Calculated properties

1. InGaZnO4 (amorphous, quench rate = 270 K/ps), In atom (bonded to 5 O; 2.63 Å from the defect) at interstitial H (charge -1; as H on metal; nearest metals Ga at 1.6 Å, Ga at 2.0 Å, In at 2.6 Å, Zn at 3.5 Å and Zn at 3.5 Å): r2SCAN (remark: not checked against measurements; a learned potential made the glass; usually not the lowest form at this charge; without the cell's charged background, about 0.2 eV higher per unit of positive charge; with the core hole its sign may differ) In 1s XPS binding energy shift (initial-state approximation) referenced to the mean of all In sites in the defect-free film -0.21 eV, initial-state chemical shift of the In 1s XPS binding energy from the same atom's defect-free value 0.04 eV
2. hydroxylated m-ZrO2(-111) slab carrying 4.5 bridging OH per nm², reaction RuCpEt(CO)2 → Ru(C5H5)(CO)2* + Et* (RuCpEt(CO)2 = dicarbonyl(cyclopentadienyl)(ethyl)ruthenium), slab cell with a surface area of 1.33 nm²: r²SCAN+rVV10 (remark: the saddle covers only part of the step) Bader partial charge on the reacting Zr atom in the transition-state structure 2.63 e, Bader partial charge on the reacting O atom in the transition-state structure -1.24 e, Bader partial charge on the reacting Ru atom in the transition-state structure 0.89 e, Bader partial charge on the reacting C atom in the transition-state structure -0.24 e
3. gas-phase dissociative ionization e⁻ + SnMeCl → SnCl + CH3⁺ + 2 e⁻: CCSD(T)//ωB97X-D3(BJ) (remark: not checked against measurements) E_th (thermochemical, 0 K) 12.18 eV
4. gaseous CuO2⁻, triplet, anion of: copper dioxide: B2GP-PLYP-D3(BJ)//ωB97X-D3(BJ) (remark: the singlet is spin-contaminated, so the true gap is probably about twice this) singlet–triplet electronic energy gap (E_S − E_T) 0.08 eV
5. slab of Si(110) whose top-layer atoms are each capped with one H, etch step (*Si)(*SiH)SiF2 + HCl(g) → (*Si)SiClF2 + *SiH2 (HCl breaking the Si-Si chain bond; once the site has reacted with 1 HF), 1.25 nm² slab model: HSE06-D3(BJ)//r²SCAN+rVV10 (remark: its k-points omit Γ, so the gap may be too wide) computed E_g of the thin slab before reaction, surface states included 2.49 eV, vacuum-aligned HOMO level of the starting slab -5.75 eV, energy of the lowest unoccupied state of the initial slab, referenced to vacuum -3.26 eV, computed thin-slab band gap including surface states at the transition state 2.38 eV, computed thin-slab band gap including surface states with the products adsorbed 2.34 eV
6. the aqueous conversion of [Zn(C2H5O7P2)(H2O)4]⁻ (octahedral, singlet, ligand bound by 2 phosphoryl O, protonated at alcohol O and phosphoryl O) to [Zn(C2H5O7P2)(H2O)2]⁻ (tetrahedral, singlet, ligand bound by 2 phosphoryl O, protonated at alcohol O and phosphoryl O), balanced by liquid water; ligand, in any protonation state: 1-hydroxyethane-1,1-diphosphonate: LC-ωPBE-D3(BJ)/SMD//B3LYP-D4 with no outer waters (remark: not checked against measurements) standard Gibbs free energy change at 25 °C -6.4 kJ mol⁻¹
7. amorphous oxide with a metal composition of In:Ga:Zn = 1:3:2, O atom (bonded to 1 In, 1 Ga and 2 Zn; to 2 Ga and 1 Zn without the defect; 3.82 Å from the defect) at interstitial H (charge -1; as a hydroxyl; nearest metals Ga at 2.4 Å, In at 2.7 Å, In at 2.8 Å, Ga at 3.1 Å and Zn at 3.4 Å): r2SCAN (remark: such values missed their lab check; a learned potential made the glass; metals trap two of the electrons, and in HSE06 such forms are almost never as stable as charge +1) ¹⁷O QCC (C_Q) 1.96 MHz, η (EFG) 0.81
8. Mo in #229, bromine in an interstitial position (Br_{i}), in 1 bar HBr + 1 bar H2, provided no compound precipitates: r2SCAN (remark: not checked against measurements; the small cell strains the interstitial, raising its energy) log10 of the bromine solubility (atoms per host atom) at 100 °C -128.7, log10 of the bromine solubility (atoms per host atom) at 400 °C -73.3, log10 of the bromine solubility (atoms per host atom) at 800 °C -47.5
9. alpha-ThSi2-type LaSi2: HSE06 (remark: not checked against measurements) resistivity–mean free path product for transport along a, constant-λ approximation 13.9 ×10⁻¹⁶ Ω m², resistivity–mean free path product for transport along c, constant-λ approximation 17.0 ×10⁻¹⁶ Ω m², orientation-averaged ρ₀λ figure of merit in the constant-mean-free-path approximation 14.8 ×10⁻¹⁶ Ω m²
10. amorphous In-Ga-Zn oxide (In:Ga:Zn = 1:1:4), O atom (bonded to 1 Ga and 3 Zn; 3.06 Å from the defect) at interstitial H (charge +1; as a hydroxyl; nearest metals Ga at 2.5 Å, Zn at 2.5 Å, Zn at 2.6 Å, Zn at 2.7 Å and In at 2.8 Å): HSE06 on r²SCAN geometries (remark: such values missed their lab check; a learned potential made the glass) ¹⁷O QCC (C_Q) 2.62 MHz
11. reaction RuO(tmm)* → Ru(tmm)* + O* on Ru(0001), tmm: trimethylenemethane: r²SCAN+rVV10//rev-vdW-DF2 (remark: the same calculation in rev-vdW-DF2 missed its lab check; the saddle has no imaginary mode on a rigid slab) transition-state energy relative to the adsorbed reactant 0.54 eV
12. film of HfO2 on SiO2-covered Si(001), added F atom (bonded to 1 Si at 1.60 Å; 0.4 Å into the amorphous SiO2 from the Si/SiO2 interface at the channel's upper face) at a Si dangling bond (backed by two Si and one O) with added F (charge 0; 0.2 Å into the Si from the Si/SiO2 interface at the channel's upper face) in a stack: r²SCAN ΔSCF on HSE06 geometries (remark: atoms' shifts narrowly missed their lab check; one small model of the interface) F 1s core-level binding energy referenced to the Si VBM, calibrated against one measured line 685.50 eV